compound; symmetry; case; theory; remark; result
O interstitial near the amorphous HfO₂/amorphous SiO₂ interface; -; 1.8 Å into the amorphous HfO2 from interface 2, bonded to 4 Hf at charge +2, bonded to 2 Hf + 1 Si at charge -2; HSE06 hybrid DFT; "one site in one model; shallow levels aren't counted; includes a wider rearrangement of the stack; the defect moves or rebonds away from this site; its depth differs with its charge"; "equilibrium charge state for EF = E_VBM of a-HfO₂ 2 e; defect charge state with the Fermi level at the conduction band edge of amorphous HfO₂ -2 e"
NH₂/NH-terminated amorphous Si₃N₄ (4.3 NH₂/nm², 4.3 NH/nm²); -; "reaction N-[C3H7Cl2Si]* + MoCl5 → N-MoCl4* + [C3H7Cl2Si]Cl at a full inhibitor layer of trichloro(propyl)silane (bound by Si(nPr)Cl3 + H* → SiC3H7Cl2* + HCl; 2.6 per nm²), 1.16 nm² surface unit cell, gas-phase pressure of 10 Pa"; transition-state theory on r²SCAN+rVV10; "not checked against measurements; from a constrained structure, not a true saddle; its edge-sharing tetrahedra may be unusually reactive; one patch of a glass that a learned potential made; the slab has a lower form; with estimated vibrations"; "log10(A / s⁻¹) for the reaction from the adsorbed state at 400 °C 10.7; lg(k/s⁻¹) for the reaction starting from the adsorbed state, 400 °C -17.1"
otherwise clean GaAs(111)A-2×2; -; reaction CH3* + H* → CH4(g) (recombinative desorption) at two bonded surface atoms (Ga-CH3 and As-H), lateral cell area of 1.66 nm²; rev-vdW-DF2//r²SCAN+rVV10; "r2SCAN+rVV10 missed its lab check on barriers; a higher saddle may lie on the way"; "activation energy 1.36 eV; barrier for the back reaction of the adsorbed products 2.10 eV"
tetragonal (P42/nmc) HfO₂ co-doped with 3.12 at.% Y and 3.12 at.% Ta (cation basis); -; zero external stress, random alloy modelled by one Hf₃₀YTaO₆₄ SQS; DFT (PBEsol); "the same calculation in r2SCAN+rVV10 missed its lab check; the cell is held, and may deform if free"; "mean static dielectric constant at fixed strain 88.6; lowest principal low-frequency permittivity at constant strain, electronic plus ionic 19.2; middle eigenvalue of the static dielectric tensor at fixed strain 108.4; greatest principal value of the static relative permittivity tensor at zero strain change 138.2"
4% biaxially stretched free-standing 2H-WSe₂ monolayer containing one selenium monovacancy; -; -; HSE06 hybrid DFT; "a charge is only barely stable; such values missed their lab check"; "charge-state transition level (0/1−) referenced to the VBM 1.45 eV; charge-state transition level (0/1−) under the CBM 0.03 eV; (0/-1) charge transition level relative to the vacuum level -4.14 eV"
pristine RuAl (110) facet; -; "surface Ru atom (bonded to 6 Al and 4 Ru, and to O of the adsorbate; level with the adsorbate-free surface's top heavy atom) beside reacted Si(OEt)4 (split into C6H15O3Si (on Al and Ru) and C2H5O (on Al and Ru)), adsorbed at an areal density of 1.00/nm²"; r²SCAN ΔSCF on r²SCAN+rVV10 geometries; "its lab check passed, but had no case like this; its calibration, in a metal, may not carry over; other products may be lower"; Ru 3d5/2 binding energy (referenced to the Fermi level, calibrated to one measured line) 278.74 eV
the transition state of the gas-phase protolysis Ir(CH2CHCH2)(CO)3 + N2H4 → Ir(NH2NH)(CO)3 + CH3CHCH2; -; singlet path; ωB97X-D3(BJ); -; "H-C distance (forming bond) 1.35 Å; Mayer bond order of the forming H-C bond 0.59"
P4mm BaTiO₃(001) ferroelectric capacitor with NiO₂-terminated LaNiO₃(001) top and bottom electrodes in short circuit; -; 17 cation planes thick, ending in BaO, cubic perovskite LaNiO3 strained to fit the film, abrupt single-domain model, planes counted from the interface that the polarization points away from; r²SCAN+rVV10; not checked against measurements; "out-of-plane polar offset Δz(cation–anion) at cation plane 7 0.07 Å; out-of-plane polar offset Δz(cation–anion) at cation plane 8 0.09 Å; out-of-plane polar offset Δz(cation–anion) at cation plane 9 0.07 Å; out-of-plane polar offset Δz(cation–anion) at cation plane 10 0.09 Å; out-of-plane polar offset Δz(cation–anion) at cation plane 11 0.07 Å; out-of-plane polar offset Δz(cation–anion) at cation plane 12 0.09 Å"
bond scission of adsorbed C₂H₆ that gives C₂H₅* and H* on rhodium (111); -; -; harmonic transition-state theory on optB88-vdW//rev-vdW-DF2; the same calculation in rev-vdW-DF2 missed its lab check on barriers; "log10(kf/s⁻¹) at 200 °C 6.1; log10(kf/s⁻¹) at 300 °C 7.1; log10(kf/s⁻¹) at 400 °C 7.8; log10 of the reverse rate coefficient in s⁻¹ per surface site at 300 °C, for unit coverages of the reacting species 8.0; log10 of the reaction probability per gas-surface collision at 300 °C -4.0"
bare Ir(111); -; "C atom (bonded to H and 2 C, and to 2 Ir of the surface; C-C 1.47 to 1.51 Å, C-surface Ir 2.21 to 2.54 Å) of intact adsorbed CoCp2, coverage 0.98 per nm²"; RPBE ΔSCF on r²SCAN+rVV10 geometries; "its lab check passed, but had no case like this; partly dissociated, with a bond stretched by over 18%"; C 1s binding energy (referenced to the Fermi level, calibrated to one measured line) 284.29 eV
amorphous In-Zn oxide (In:Zn = 2:1); -; "In atom (neighbours O at 2.06, 2.09, 2.15, 2.15 and 2.30 Å; nearest metal In at 3.38 Å; 4.75 Å from the defect) at an O vacancy (charge +1; the missing O was bonded to 3 In; nearest metals In at 1.5 Å, In at 1.9 Å, In at 3.4 Å, Zn at 3.5 Å and In at 3.5 Å)"; HSE06 on r²SCAN geometries; "not checked against measurements; a learned potential made the glass; it may ionize in a larger cell; this method's Ga and In couplings were 30 to 70% too small in two measured radicals; the isotropic part lacks core polarization; this form is never the stable one in HSE06"; "¹¹⁵In isotropic hyperfine coupling constant 147 MHz; A_min(¹¹⁵In) (hyperfine principal value of smallest magnitude) 144 MHz; ¹¹⁵In A-tensor principal value (middle by absolute value) 145 MHz; principal hyperfine parameter Aii of ¹¹⁵In (largest in magnitude) 153 MHz"
gaseous [MoBr5]2; -; -; r²SCAN-D4//PBE0-D3(BJ); a ground state's spin is unsure; ΔE(BS singlet − triplet) 0.7 kJ/mol
a-InGaZnO (In:Ga:Zn = 2:2:1); -; "O atom (bonded to 2 In, 1 Ga and 1 Zn; 3.35 Å from the defect) at interstitial H (charge -1; as a hydroxyl; nearest metals Ga at 2.3 Å, In at 2.5 Å, In at 2.7 Å, In at 2.9 Å and Zn at 3.2 Å)"; r2SCAN meta-GGA; "such values missed their lab check; a learned potential made the glass; metals trap two of the electrons, and in HSE06 such forms are almost never as stable as charge +1"; "C_Q (e²qQ/h) of ¹⁷O 3.13 MHz; quadrupolar asymmetry 0.47"
gas-phase silyl group transfer between MoO₂F₂ and SiH₄ producing MoO₂(SiH₃)F and HF; -; -; ωB97M-V//ωB97X-D3(BJ); not checked against measurements; enthalpy of activation at 298 K (singlet pathway, from separated reactants) 168.7 kJ/mol
ligand dissociation (Al(CH₃CH(CH₂)CH₃)3Cl* → Al(CH₃CH(CH₂)CH₃)2Cl* + CH₃CH(CH₂)CH₃*) on the Al/Rh termination of RhAl(110); -; -; harmonic transition-state theory on rev-vdW-DF2; "this method missed its lab check on barriers; an adsorbate has partly split"; log10 of the reverse rate coefficient in s⁻¹ per surface site at 300 °C, for unit coverages of the reacting species 0.8
the C2/m CuAl(010) / 4 atomic planes of hcp Ru(0001) / C2/m CuAl(010) junction; -; listed from the bottom up, matched at 1:11:1 surface cells, strained by up to 3.5%, each crystal's close-packed rows turned from the last one's by 5° then 5°; r2SCAN meta-GGA; an idealized interface; "interlayer spacing (between the Ru and the upper CuAl) 2.14 Å; Ru–Al distance of closest approach between the Ru interlayer and the CuAl on top 2.50 Å; Ru–Cu distance of closest approach between the Ru interlayer and the CuAl on top 2.62 Å"
self-trapped holes (a peroxide at charge +2) in amorphous In-Ga-Zn oxide (In:Ga:Zn = 1:1:2); -; on atoms within a few Å of an O site at the top of the valence band, originally bonded to Ga at 1.84 Å, Zn at 1.91 Å, Zn at 1.97 Å; HSE06 hybrid DFT; "a learned potential made the glass; not checked against measurements, and a related check on crystals missed; one site in one model"; "charge-state transition level (2+/0) under the CBM 1.74 eV; charge-state transition level (2+/0) referenced to the VBM 0.66 eV"
α-cristobalite SiO₂(101) with 4.9 Q3 silanols per nm²; -; "etch step (*NH)3SiF + CH3F(g) → (*NH)2SiF2 + *NH(CH3) (CH3F breaking the Si-N back bond; NH in place of three of the site's O neighbours), A = 1.63 nm² per surface cell"; HSE06-D3(BJ)//r²SCAN+rVV10; not checked against measurements; "adsorption energy before reaction (negative if bound) -0.35 eV; reaction energy from the separated reactants to the product -0.46 eV"
Al(CH₃)₃Cl* + WCl₅* → Al(CH₃)₂Cl* + W(CH₃)Cl₅* on W(110); -; -; harmonic transition-state theory on RPBE//rev-vdW-DF2; "a bond is so stretched that an adsorbate may be little more than its pieces; the path may not begin at the reactant's pose; only an estimate, as no saddle converged"; "log10 of the forward reaction rate per site in s⁻¹ at unit coverages and 200 °C -14.6; log10 of the forward reaction rate per site in s⁻¹ at unit coverages and 300 °C -9.7; log10 of the forward reaction rate per site in s⁻¹ at unit coverages and 400 °C -6.2"
orthorhombic Sr₃Rh₈B₆; Fmmm; r²SCAN geometry, a < b < c setting; DFT (PBEsol); -; "ρλ along the a axis at constant λ 20.5 ×10⁻¹⁶ Ω m²; resistivity–mean free path product for transport along b, constant-λ approximation 23.4 ×10⁻¹⁶ Ω m²; product of bulk resistivity and electron mean free path for current along c, with constant mean free path 20.6 ×10⁻¹⁶ Ω m²; ρλ product (constant mean free path, from the direction-averaged conductivity) 21.4 ×10⁻¹⁶ Ω m²"
tetragonal (P42/nmc) ZrO₂ doped with Nb on 12.5% of the cation sites and charge-compensating vacancies on 3.12% of the cation sites; -; zero external stress, random alloy modelled by one Zr₂₇Nb₄O₆₄ SQS; r²SCAN+rVV10; the tetragonal cell is distorted, and is tetragonal only on average; "mean BEC of Nb 6.36 e; mean BEC of Zr 5.48 e; mean BEC of O -2.71 e"
the gas-phase oxidative addition RhCp(CO) + CH3CH2I → Rh(C2H5)CpI(CO); -; -; ωB97M-V//ωB97X-D3(BJ); this method missed its lab check on transition metals' reaction enthalpies; "H(products) − H(reactants) at 298 K -188.8 kJ/mol; reaction Gibbs free energy (T = 100 °C, p = 1 bar) -118.6 kJ/mol; reaction Gibbs free energy (T = 200 °C, p = 1 bar) -99.3 kJ/mol; reaction Gibbs free energy (T = 300 °C, p = 1 bar) -80.0 kJ/mol; reaction Gibbs free energy (T = 400 °C, p = 1 bar) -60.9 kJ/mol"
a shorted capacitor of wurtzite Al0.67Sc0.33N (0001) on Pt(111) and under Ti-ended TiN(111); -; 8 cation planes thick, ordered alloy with zigzag chains of the rarer cation, fcc Pt and rock-salt TiN strained to fit the film, abrupt single-domain model, polarized away from the top interface, at the interface that the polarization points away from; r²SCAN+rVV10; "not checked against measurements; the top electrode is strained by up to 5.6%"; "interfacial N–Ti contact density (N in the film, Ti in the electrode) 25.3 per nm²; shortest distance from a film nitrogen atom to an electrode titanium atom 2.20 Å; average N–Ti contact length (N in the film, Ti in the electrode) 2.30 Å; interfacial Al–Ti contact density (Al in the film, Ti in the electrode) 14.5 per nm²; shortest distance from a film aluminum atom to an electrode titanium atom 2.64 Å; average Al–Ti contact length (Al in the film, Ti in the electrode) 2.87 Å"
polar orthorhombic (Pca21) Hf0.5Zr0.5O2 with La on 12.5% of the cation sites and F on 6.25% of the anion sites; -; stress-free, one quasi-random Hf14Zr14La4O60F4 cell, lowest unconstrained path found for polarization reversal in 32 formula units; r2SCAN meta-GGA; not checked against measurements; polarization switching barrier 37.7 meV per formula unit
hexagonal Al₅W; P6₃22; tungsten self-interstitial (Wᵢ); r²SCAN + transition-state theory with r²SCAN vibrations; "this method missed its lab check on diffusion in compounds; its lowest form is W on Al's site plus Al interstitial; a lower path may exist; may depend on the cell's size"; log10(D_defect,c / cm² s⁻¹) at 300 °C -12.9
reaction SiCH₃* + H* → CH₄* + Si* on Mo(110); -; -; harmonic transition-state theory on r²SCAN+rVV10//rev-vdW-DF2; "the same calculation in rev-vdW-DF2 missed its lab check on barriers; only an estimate, as no saddle converged"; "log10 of the forward reaction rate per site in s⁻¹ at unit coverages and 200 °C -4.1; log10 of the forward reaction rate per site in s⁻¹ at unit coverages and 300 °C -1.3; log10 of the forward reaction rate per site in s⁻¹ at unit coverages and 400 °C 0.7; log10 of the reverse rate coefficient in s⁻¹ per surface site at 300 °C, for unit coverages of the reacting species 5.0"
dipolar dissociation (DD) channel e⁻ + SiH₂FBr → F⁻ + [SiH₂Br]⁺ + e⁻ (gas phase); -; -; CCSD(T)//ωB97X-D3(BJ); not checked against measurements; thermochemical onset at 0 K 10.97 eV
amorphous Si2N2O with 1.7 NH2, 3.4 OH and 3.4 NH per nm²; -; MoF6 adsorbed, 1.18 nm² cell; ωB97M-V//r²SCAN+rVV10; "not checked against measurements; includes a surface proton's move; one patch of a glass that a learned potential made; the slab has a lower form"; energy of molecular adsorption, with negative values meaning bound -1.15 eV
a-InGaZnO (In:Ga:Zn = 3:1:2); -; "O atom (bonded to 3 In, 1 Ga and 1 Zn; to 2 In and 1 Ga without the defect; 3.64 Å from the defect) at interstitial H (charge -1; as H on metal; nearest metals Ga at 1.7 Å, In at 1.9 Å, Zn at 2.2 Å, Ga at 3.0 Å and In at 3.4 Å)"; r2SCAN meta-GGA; "not checked against measurements; a learned potential made the glass; the structure isn't a minimum in HSE06; usually not the lowest form at this charge; without the cell's charged background, about 0.2 eV higher per unit of positive charge; with the core hole its sign may differ"; "initial-state O 1s core-level shift (CLS) from the mean O binding energy in the defect-free film 0.44 eV; ΔEB(O 1s, initial state) with respect to the same site in the defect-free cell -0.19 eV"
Lu3Pd2Ga9; Immm; r2SCAN structure, axes a < b < c; LAK; -; "specific Sharvin conductance, (001) plane 0.169 ×10¹⁵ S/m²; specific Sharvin conductance, (100) plane 0.221 ×10¹⁵ S/m²; specific Sharvin conductance, (010) plane 0.190 ×10¹⁵ S/m²; specific Sharvin conductance, (110) plane 0.224 ×10¹⁵ S/m²; specific Sharvin conductance, (101) plane 0.215 ×10¹⁵ S/m²; specific Sharvin conductance, (011) plane 0.199 ×10¹⁵ S/m²"
a-InGaZnO (In:Ga:Zn = 1:3:6); -; "O atom (neighbours Zn at 1.88 Å (which has 4 O), Zn at 1.97 Å (5 O), Zn at 2.01 Å (4 O), Ga at 2.15 Å (5 O); 3.74 Å from the defect) at interstitial H (charge -1; as H on metal; nearest metals Zn at 1.6 Å, Zn at 1.7 Å, Zn at 2.7 Å, Zn at 3.0 Å and Zn at 3.0 Å)"; r2SCAN meta-GGA; "such values missed their lab check; a learned potential made the glass; usually not the lowest form at this charge"; "C_Q (e²qQ/h) of ¹⁷O 2.74 MHz; quadrupolar asymmetry 0.73"
bare Ru(0001); -; one impact of a neutral 25 eV Cl atom, incident along the normal, aimed at a point 0.1 Å from the highest Ru atom, on a line that passes 0.10 Å from Ru at the top and 1.48 Å from Ru 2.0 Å below the top, slab at 0 K; r²SCAN molecular dynamics; one trajectory, not a mean; "final kinetic energy of the remaining atoms after 141 fs 5.94 eV; potential-energy increase ΔEp in the final frame, at 141 fs 12.55 eV; energy lost to the surrounding solid (modeled as damping) by the end of the simulation at 141 fs 1.09 eV"